Simulation summary

crystal & symmetry & case & method & remark & E$_{vac}$ − E$_{F}$ [eV] \\
\hline
CoPtCuAl$_{5}$ & - & (110)-oriented slab, thickness ≈ 8 Å, Ti substituted for the outermost Al & HSE & - & 4.38 \\
tetragonal TiTa$_{2}$Si$_{2}$ & P4/mbm & (1 0 0) face, 9.9-Å-thick slab & optB88-vdW & - & 4.49 \\
tetragonal TiNbV & P4/nmm & (1 1 0) face, 4.5-Å-thick slab & DFT-LDA & - & 4.07 \\
tetragonal Sc$_{3}$Pd$_{2}$Cu & P4/mmm & (1 1 0) face, 9.2-Å-thick slab & GGA-PBEsol & - & 3.55 \\
monoclinic Ba$_{3}$CuIn & C2/m & (0 1 0) face, 8.6-Å-thick slab & vdW-DF-cx & - & 0.48 \\
Ca3Al2Si2 & Immm & (010) surface, 6.7 Å film & r2SCAN+rVV10 & - & 3.55 \\
monoclinic Hf$_{3}$TaS$_{2}$Se$_{6}$ & P2/m & 2D sheet, 1-layer slab & HSE06+D3(BJ) & - & 4.99 \\
tetragonal Y$_{5}$Bi$_{4}$Se & I4/m & (1 0 0) face, 14.5-Å-thick slab & GGA-PBEsol & - & 3.69 \\
tetragonal Ca$_{3}$Ag$_{2}$ & P4/mbm & (1 0 0) face, 12.0-Å-thick slab & DFT-LDA & - & 3.02 \\
hexagonal LaYNi$_{4}$Sn$_{2}$ & P-6m2 & (11-20) face, 10.9-Å-thick slab & GGA-PBEsol & - & 3.95 \\
CrB-type manganese monoboride & - & (0 0 1) face, 17.6-Å-thick slab & r²SCAN & - & 4.53 \\
TiVRuSn & F-43m & (110) surface, 6.7 Å film & vdW-DF-cx & - & 4.06 \\
TlInSe & - & (100)-oriented slab, slab thickness of about 11 Å, surface indexed in the ordered cell & v2-sregTM & - & 3.62 \\
VGe & P213 & (001) surface, 7.2 Å film & GGA-PBEsol & - & 4.31 \\
SrPdAgAs2 & P4/nmm & (100) surface, 8.8 Å film & r2SCAN+D3(BJ)-ATM & - & 4.04 \\
tetragonal Ag$_{9}$Cu & P4/mmm & (1 1 0) face, 6.1-Å-thick slab & GGA-PBEsol & - & 4.53 \\
calcium & - & (0001)-oriented slab, thickness ≈ 13 Å, La substituted for the outermost Ca & HISS+SOC & - & 2.95 \\
orthorhombic triiron boride & Pnma & (0 1 0) face, 16.3-Å-thick slab & GAM & doubtful & 3.71 \\
Cu3Zn & Pm-3m & (111) surface, 4.2 Å film & r²SCAN & doubtful & 4.54 \\
monoclinic Sc$_{3}$Ag$_{2}$Ga$_{4}$ & C2/m & (0 0 1) face, 7.3-Å-thick slab & HISS & - & 4.33 \\
Mn4FeNi5 & P4/mmm & (110) surface, 7.7 Å film & r²SCAN & - & 4.44 \\
Ba3Ag2Sn2 & C2/m & (010) surface, 7.4 Å film & HSE & - & 2.86 \\
Ta4GeSi & - & (101) film, about 8 Å thick, with Ti for the outermost Ge & GGA-PBEsol & - & 4.05 \\
tetragonal ScPtCu & I4mm & (1 1 0) face, 9.5-Å-thick slab & WC & - & 3.55 \\
tetragonal Hf$_{2}$Pd$_{3}$Ag & P4mm & (1 1 0) face, 9.7-Å-thick slab & GGA-PBEsol & - & 4.41 \\
orthorhombic La$_{2}$GaAl$_{5}$ & Amm2 & (0 1 0) face, 13.2-Å-thick slab & N12 & - & 3.21 \\
monoclinic Y$_{3}$Cu$_{4}$Zn$_{2}$ & C2/m & (0 1 0) face, 8.5-Å-thick slab & DFT-LDA & - & 3.81 \\
trigonal Zr$_{4}$CN$_{3}$ & P-3m1 & (11-20) face, 6.4-Å-thick slab & HISS & - & 3.60 \\
tetragonal CoSn$_{4}$ & I4$_{1}$/acd & (1 1 0) face, 8.7-Å-thick slab & r²SCAN & - & 4.39 \\
rhombohedral V$_{2}$CoNiSi$_{2}$ & R-3m & (11-20) face, 3.8-Å-thick slab & r²SCAN & doubtful & 4.45 \\
monoclinic V$_{10}$Mo & C2/m & (0 0 1) face, 16.8-Å-thick slab & HISS & - & 3.93 \\
monoclinic Hf$_{2}$TiC$_{2}$ & C2/m & (1 0 0) face, 9.5-Å-thick slab & GGA-PBEsol & - & 3.15 \\